Computed values

Task: estimate the PBEsol on HSE06 geometries result for a P atom occupying a Si lattice site paired with an As atom occupying a Si lattice site (PSi–AsSi) in α-quartz silica (q = +1, S = 1/2, approximately C1 symmetry) (remark: this charge is never the stable one).
Answer: total spin population on the As atoms 0.36 electrons, total spin population on the O atoms 0.61 electrons, total spin population on the P atoms 0.01 electrons and total spin population on the Si atoms 0.01 electrons

Q: What does DD-PBE0 on HSE06 geometries give for a vacancy of Ga next to interstitial H in zinc-blende GaAs (F-43m) (charge -1, spin 1/2, about Cs symmetry) (remark: probably depends on the cell's size)?
A: The total spin population on the As atoms is 0.83 electrons, the total spin population on the Ga atoms is 0.15 electrons and the total spin population on the H atoms is 0.01 electrons.